First-principles data

Within r2SCAN+rVV10, the band of the wag of NH2 bonded to Hf and Si (one mode per cell) at the reacting site after the step N-H* + Hf(NMe2)4 → N-Hf(NMe2)3* + HNMe2 on β-Si3N4(0001) with NH2 and NH coverages of 6.0 and 6.0 nm⁻² (cell area 1.5 nm²) (remark: such values missed their lab check in r2SCAN+rVV10; the product may have lower forms) is found to have an ω_harm (D in place of H) of 677 cm⁻¹.